DFT results

At the r2SCAN meta-GGA level, TbPt4In [F-43m] shows an elastic constant (C11) of 234 GPa, an elastic constant (C12) of 152 GPa and an elastic constant (C44) of 76.8 GPa. According to r2SCAN+rVV10, C10H14CoN8O2 [P-1, triclinic] has a distance to the next valence band of its spin of 0.06 eV. According to r2SCAN meta-GGA, SrCaAgSi3 [Fmmm, orthorhombic] has a shear modulus of 46.9 GPa, a Young's modulus of 113 GPa, a Poisson ratio of 0.21, a density of 3.89 g/cm³, a hydrostatic bulk modulus of 61.7 GPa and a universal anisotropy index of 0.76. At the r2SCAN meta-GGA level, LaPdPO [P4/nmm, tetragonal] shows a colour CIELAB (L*) of 63, a colour CIELAB (a*) of -11, a colour CIELAB (b*) of 1 and a colour CIELAB (C*) of 11.